TiGeO<sub>4</sub> (space group I-4m2, tetragonal), ε<sub>biax</sub> = -3.6% in the (110) plane by PBEsol+U => theoretical electronic band gap 2.61 eV
cubic perovskite KTaO<sub>3</sub>, ε<sub>biax</sub> = -1.5% in the (110) plane by DD-r2SCANH => theoretical electronic band gap 4.00 eV; vs experiment: unstrained KTaO3 (perovskite, Pm-3m): band gap 3.5 eV (approximate)
Cu<sub>2</sub>ZrTe<sub>3</sub> (space group C2/m, monoclinic), at 6 GPa by DFT-PBEsol => theoretical electronic band gap 0.00 eV
YHfInGa (space group F-43m, cubic) by hybrid DFT (HSE06) => theoretical electronic band gap 0.00 eV
Ag<sub>2</sub>ZnSiO<sub>4</sub> (space group Pc, monoclinic), -0.5% axial strain in the [001] direction by HSE12 => theoretical electronic band gap 2.75 eV
Mg<sub>3</sub>Cd<sub>3</sub>S<sub>4</sub>Se<sub>2</sub> (space group P4mm, tetragonal) by r2SCAN+SOC => theoretical electronic band gap 1.09 eV
Fr<sub>2</sub>Cu<sub>2</sub>TiTe<sub>4</sub> (space group C222, orthorhombic) by DD-RSH-CAM => theoretical electronic band gap 2.12 eV
Tl<sub>2</sub>SrPbBr<sub>6</sub> (space group R3, rhombohedral) by MS0 => theoretical electronic band gap 3.82 eV